The (10-1) surface of NaCr3O8 (space group C2/m) (ending in 2 O over 2 O and Cr, from the bulk band edges) was studied in r2SCAN+U, where its VBM depth below vacuum equals 7.52 eV. The point defect V(Ga)^0 in SnGa5Ba5 (space group P-6m2) (site 3k at 0.81 0.19 0.5, Ga-rich) was studied in r2SCAN, where its defect formation energy (no ionic relaxation) equals 1.65 eV. The point defect V(Te)^0 in hexagonal GST-225 (site 2d at 1/3 2/3 0.41, Te-rich) was studied in r2SCAN+rVV10, where its defect formation energy (no ionic relaxation) equals 1.81 eV and its change in total magnetic moment equals 0.0 μ_B. The point defect Nb(W) in WScN3 (space group R3c) was studied in r2SCAN with HSE06 band edges, where its (3+/-) thermodynamic transition level above the valence band edge equals 0.95 eV and its (3+/-) thermodynamic transition level below the conduction band edge equals 1.49 eV.